[DFT (r2SCAN)] (100)-oriented Ba1 O3 Ti1 surface in #12, 12.9 Å film: ionization energy = 5.29 eV
[HISS] (010)-oriented Na1 O1 surface in #71, 9.7 Å film: ionization energy = 5.41 eV
[HSEsol] (001)-oriented B-Ta2O5 surface, 13.4 Å film: ionization energy = 9.59 eV
[N12-SX] Ir2S3 in Pbcn, (010) surface, 9.0 Å film: ionization energy = 5.59 eV
[DFT (PBEsol)] (100)-oriented ordered Cd0.6Zn0.4S surface in #5, 4.5 Å film: ionization energy = 6.14 eV
[DFT (LDA)] InGa4NAs4 in R3m, (11-20) surface, 7.8 Å film: ionization energy = 5.20 eV
[hybrid DFT (HSE06)] (11-20)-oriented Ag1 Br1 O2 Sr2 surface in #166, 4.0 Å film: ionization energy = 4.72 eV
[DFT (PBEsol)] Cs2 F6 Rb1 Sc1, (110)-oriented film, about 13 Å thick (on the ordered crystal's own axes), with Br for the outermost F: ionization energy = 4.83 eV